{"compound": "the first transition state in the aqueous oxidation of the Zn-Se bond of Zn(OH)(H2O)2-SeH (a cluster model of ZnSe) by Br2", "system": "3 further explicit waters, etchant at 1 mol/L, multistep oxidation; at this point: Se-Br forms", "method": "B3LYP-D4/C-PCM", "Zn-Se bond distance (bond to the leaving group) [Å]": 2.411, "imaginary frequency magnitude [cm-1]": 71}